DFT results

[r2SCAN meta-GGA] tetragonal ordered Pd5AuSe0.5S0.5 (I4/mmm), -1% uniaxial deformation along [001]: electronic density of states near the Fermi level (within about 0.4 eV) = 0.615 states/eV per atom, total energy per atom referenced to zero strain = 0.619 meV atom⁻¹, uniaxial stress σ (positive in tension) = -1.110 GPa
[MS-PBEl] rhombohedral Co6 Mo7 (R-3m): electronic density of states near the Fermi level (within about 0.4 eV) = 0.960 states/eV per atom
[WC] hexagonal Co6 Si6 Zr1 (P6/mmm), +3.38% [1-100]/[0001] shear strain: electronic density of states near the Fermi level (within about 0.4 eV) = 0.637 states/eV per atom
[r2SCAN-L] PuSi (Pnma): electronic density of states near the Fermi level (within about 0.4 eV) = 1.570 states/eV per atom, near-E_F spin polarization = 67.57 %, maximum local spin moment = 5.246 Bohr magnetons
[DFT (PBEsol)] CaPd4O8 (R-3m) (remark: doubtful: the average over energy may be far from the value at the Fermi level itself, and can even change the other way): electronic density of states near the Fermi level (within about 0.4 eV) = 0.764 states/eV per atom
[vdW-DF3-opt1] rhombohedral Bi2 Sb6 Sn3 (R3m), at 1 GPa: electronic density of states near the Fermi level (within about 0.4 eV) = 0.399 states/eV per atom
[DFT-LDA] orthorhombic Nb1 O8 Ti2 W1 (C222): electronic density of states near the Fermi level (within about 0.4 eV) = 0.448 states/eV per atom
[DFT-LDA] NbMo2O8 (C2/m): electronic density of states near the Fermi level (within about 0.4 eV) = 0.228 states/eV per atom
[HSEsol] tetragonal Mo2 Ru1 Ta1 W2 (I4/mmm), at the lattice parameters of TaTiW2Mo2: electronic density of states near the Fermi level (within about 0.4 eV) = 0.727 states/eV per atom
[DFT (PBEsol)] tetragonal Se4 Sn1 Ti1 (P-42c), at 3 GPa: electronic density of states near the Fermi level (within about 0.4 eV) = 0.245 states/eV per atom
[HSE06 hybrid DFT] tetragonal Au1 Cu1 In1 Ni1 (P42/mmc): electronic density of states near the Fermi level (within about 0.4 eV) = 0.302 states/eV per atom
[HSE06 hybrid DFT] TaIrGe (P4/nmm): electronic density of states near the Fermi level (within about 0.4 eV) = 0.218 states/eV per atom